According to vdW-DF-cx, titanium disulfide in P6_3/mmc, hexagonal (remark: doubtful: it includes the strain energy of another functional's geometry) has a heat of formation of -1.44 eV per atom. When TiS2 (P-3m1) is measured, the formation enthalpy is -400.8 kJ/mol (298.15 K).
According to PET-OMat-S (machine-learned potential), Sr5CaLi4 in P4/mmm has a heat of formation of 0.03 eV per atom.
According to SevenNet-0+D3(BJ) (machine-learned potential), ScSiTe3 in R-3 has a heat of formation of -0.70 eV per atom.
At the BEEF-vdW level, In4NAsSb2 in P3m1, trigonal (remark: doubtful: it includes the strain energy of another functional's geometry) shows a heat of formation of 0.18 eV per atom.
According to SCAN+rVV10, PbHg2Se2Te in P3m1, trigonal has a heat of formation of -0.17 eV per atom.
According to vdW-DF2, Co6HfGe4 in P-6m2, hexagonal has a heat of formation of -0.09 eV per atom.
At the GGA-PBEsol level, Al3Se3S in R-3m, rhombohedral shows a heat of formation of -0.77 eV per atom.
At the SevenNet-0 (machine-learned potential) level, CaPb2O5 in P-1, triclinic shows a heat of formation of -1.45 eV per atom.
At the HSE level, YIrAl6 in P4/mmm (remark: doubtful: it includes the strain energy of another functional's geometry) shows a heat of formation of -0.58 eV per atom.
According to DFT-LDA, V2CrMn3 in R-3m (remark: doubtful: it includes the strain energy of another functional's geometry) has a heat of formation of -0.08 eV per atom.
At the DFT-LDA level, Sc2Ti3N4 in P-3m1, trigonal shows a heat of formation of -2.03 eV per atom.
According to BEEF-vdW, Ba4SiGe3 in Cm, monoclinic (remark: doubtful: it includes the strain energy of another functional's geometry) has a heat of formation of -0.57 eV per atom.
At the SCAN+rVV10 level, layered perovskite lanthanum dititanate in P2_1, monoclinic (remark: doubtful: it includes the strain energy of another functional's geometry) shows a heat of formation of -3.79 eV per atom.
At the GGA-PBEsol level, Sr2CoPt3Si4 in P-4m2, tetragonal shows a heat of formation of -0.85 eV per atom.
At the SOGGA level, CaNiGe2 in Cmcm, orthorhombic shows a heat of formation of -0.60 eV per atom.
According to RPA@PBEsol, ZrMnPt2 in P4/mmm, tetragonal (remark: doubtful: it includes the strain energy of another functional's geometry) has a heat of formation of -0.82 eV per atom.
According to PET-OMat-S (machine-learned potential), HgZnSSe in P2/m, monoclinic has a heat of formation of -0.16 eV per atom.
At the HSE level, AgRbK2Cl4 in P2/m shows a heat of formation of -1.65 eV per atom.
At the HSE level, Pb4CdTe5 in C2/m, monoclinic shows a heat of formation of -0.45 eV per atom.
At the GGA-PBEsol level, AlIrNiGa in F-43m, cubic shows a heat of formation of -0.57 eV per atom.
According to r²SCAN, SrPdFeBi2 in F222 (remark: doubtful: it includes the strain energy of another functional's geometry) has a heat of formation of -0.30 eV per atom.
According to MS1, Hf2RuPdP2 in P-4m2, tetragonal has a heat of formation of -0.78 eV per atom.
According to r2SCAN+SOC, Lu3Si7 in Cmmm, orthorhombic has a heat of formation of -0.39 eV per atom.
At the RPA@r2SCAN level, W2RuAg in P4/mmm, tetragonal shows a heat of formation of 0.47 eV per atom.